| formula | symmetry | system | functional | result |
|---|---|---|---|---|
| Cu2In3Ga9 | Immm | - | r2SCAN | absorption of a small sphere in water (400 to 700 nm) 4.9 μm²/μm³; absorption of a small sphere in water (700 to 1350 nm) 1.5 μm²/μm³ |
| CoNi2AgN | P4/mmm | - | r2SCAN | quadrupole coupling size (N) 0.525 MHz; highest NQR line (N) 0.394 MHz |
| Ag1 Mg6 Ni2 | Immm | - | r2SCAN | interband ε2 (0.5 eV) 115; interband ε2 (0.75 eV) 53; interband ε2 (1 eV) 30; interband ε2 (1.25 eV) 29; interband ε2 (1.5 eV) 25; interband ε2 (2 eV) 19 |
| CrRh4Ir | Cmmm | - | r2SCAN | magnetisation 0.14 T; spin polarisation at Fermi level 28 % |
| MgAu4 | Imma | - | r2SCAN | volume 17.7 Å³/atom |
| F6 Na1 Sr1 Tl1 | P-31c | - | r2SCAN shifted to the HSE06 gap | onset of direct absorption at 1 per μm 6.15 eV; calculated onset above band gap 0.38 eV; onset of direct absorption at 10 per μm 6.50 eV; direct absorption at 589 nm 0.00 per μm; efficiency of an ideal solar cell 0.5 μm thick by direct absorption 0.0 % |
| C8H20I4N2O2Pb | C2/c | - | r2SCAN+rVV10 | mean Bader charge (N) -1.10 e; mean Bader charge (H) 0.14 e; mean Bader charge (Pb) 1.01 e; mean Bader charge (C) 0.38 e; mean Bader charge (O) -1.12 e; mean Bader charge (I) -0.62 e |
| Ba1 Br1 O2 Tl1 | Cmcm | - | r2SCAN | field gradient Vzz (Tl) -83.7 ×10²¹ V/m²; field gradient's asymmetry (Tl) 0.03; field gradient Vzz (Ba) 12.7 ×10²¹ V/m²; field gradient's asymmetry (Ba) 0.25; quadrupole coupling size (Ba) 72.4 MHz; highest NQR line (Ba) 36.6 MHz |
| C1 Pt1 Ta2 | R-3m | - | r2SCAN | interband ε2 (3 eV) 15; interband ε2 (5 eV) 11 |
| K2 Np1 O6 Pt1 | I4/mmm | - | HSE06 | calculated band gap 0.25 eV |
| Bi1 Cl6 Mn1 | C2 | - | r2SCAN+U+rVV10 | field gradient Vzz (Bi) 7.51 ×10²¹ V/m²; field gradient's asymmetry (Bi) 0.01; quadrupole coupling size (Bi) 76.7 MHz; highest NQR line (Bi) 12.8 MHz; field gradient Vzz (Mn) 4.71 ×10²¹ V/m²; field gradient's asymmetry (Mn) 0.01 |
| Sr2NbVO6 | I4/m | - | r2SCAN+U | elastic constant (C11) 300 GPa; elastic constant (C12) 93.5 GPa; elastic constant (C13) 110 GPa; elastic constant (C33) 306 GPa; elastic constant (C44) 73.7 GPa; elastic constant (C66) 126 GPa |
| Ba3ScSn2O9 | P-3m1 | 119Sn Mössbauer spectrum | r2SCAN | isomer shift against CaSnO3 or SnO2 (Sn) 0.07 mm/s; quadrupole splitting (Sn) -0.05 mm/s; field gradient Vzz (Sn) 0.56 ×10²¹ V/m²; field gradient's asymmetry (Sn) 0.00 |
| Fe1 Ni2 Y1 | R-3m | - | r2SCAN | mean Bader charge (Y) 1.57 e; mean Bader charge (Fe) -0.06 e; mean Bader charge (Ni) -0.75 e |
| F6 K2 Pu1 Tl1 | P21/c | - | r2SCAN+U | sizes of spin moments (with spin-orbit coupling, Pu) 4.22 μB; net spin moment (with spin-orbit coupling) 4.86 μB per formula unit |
| Al8 Cu4 Ho1 | I4/mmm | - | r2SCAN | mean Bader basin volume (Ho) 16.6 Å³; mean Bader basin volume (Cu) 18.4 Å³; mean Bader basin volume (Al) 12.9 Å³ |
| RhRuTe4 | P21/c | - | r2SCAN | resistivity times mean free path along worst axis 30.2 ×10⁻¹⁶ Ω m² |
| Ga1 Tb1 | Cmcm | - | r2SCAN | mean Bader charge (Tb) 1.42 e; mean Bader charge (Ga) -1.42 e |
| B2 Ca2 Fe1 O6 | P-1 | - | r2SCAN+U | elastic constant (C11) 197 GPa; elastic constant (C12) 102 GPa; elastic constant (C13) 83.2 GPa; elastic constant (C22) 224 GPa; elastic constant (C23) 62.1 GPa; elastic constant (C33) 163 GPa |
| Bi6WO12 | R-3 | - | r2SCAN | electrons per atom (filled shells, Bi 6s) 1.7; band centre from the valence band top (filled shells, Bi 6s) -8.10 eV; electrons per atom (filled shells, Bi 6p) 1.3; band centre from the valence band top (filled shells, Bi 6p) -3.61 eV; electrons per atom (filled shells, W 5d) 3.1; band centre from the valence band top (filled shells, W 5d) -4.45 eV |
| Hf2 Zn1 | I4/mmm | - | r2SCAN | elastic constant (C11) 196 GPa; elastic constant (C12) 59.0 GPa; elastic constant (C13) 97.9 GPa; elastic constant (C33) 159 GPa; elastic constant (C44) 111 GPa; elastic constant (C66) 45.8 GPa |
| C26H34N2O4 | P-1 | - | r2SCAN+rVV10 | electron density of states mass 17 m_e; effective density of conduction states at 300 K 1.8e+21 per cm³; distance to the next conduction band 0.09 eV; hole mass 6.8 m_e; hole density of states mass 6.6 m_e; effective density of valence states at 300 K 4.2e+20 per cm³ |
| C6H10O5 | C2 | - | r2SCAN+rVV10 | bulk modulus 16 GPa |
| Ge2 K1 Pt5 | Immm | - | r2SCAN | mean Bader basin volume (K) 16.5 Å³; mean Bader basin volume (Pt) 19.9 Å³; mean Bader basin volume (Ge) 12.9 Å³ |
| B1 Hf1 Mn11 | P1 | - | r2SCAN | nearest neighbours (Mn–B) 2.18 Å; nearest neighbours (Mn–Mn) 2.36 Å; nearest neighbours (Hf–B) 2.64 Å |
| Al1 F6 Pd1 Rb1 | Pnma | - | r2SCAN | energy of formation -2.91 eV/atom |
| Au1 Ca1 Ga1 | Pnma | - | r2SCAN | nearest neighbours (Au–Ga) 2.64 Å; nearest neighbours (Ca–Au) 3.08 Å |
| Hf2 Ni2 Ti1 | P4/mbm | - | r2SCAN | volume 16.3 Å³/atom |
| ScMg4Ga5 | P4/mmm | - | r2SCAN | states at the Fermi level 0.38 per eV per atom |
| CaYIrO6 | P-31c | - | r2SCAN | shear modulus 46.0 GPa; Young's modulus 119 GPa; Poisson ratio 0.29; density 5.62 g/cm³; hydrostatic bulk modulus 79.5 GPa; universal anisotropy index 1.0 |
| B1 La1 Ru2 Sn2 | P4/mmm | - | r2SCAN | nearest neighbours (Ru–B) 2.14 Å; nearest neighbours (Ru–Sn) 2.70 Å; nearest neighbours (La–B) 3.06 Å |
| Co5 Ir1 W2 | Amm2 | - | r2SCAN | elastic constant (C11) 479 GPa; elastic constant (C12) 118 GPa; elastic constant (C13) 127 GPa; elastic constant (C22) 439 GPa; elastic constant (C23) 197 GPa; elastic constant (C33) 498 GPa |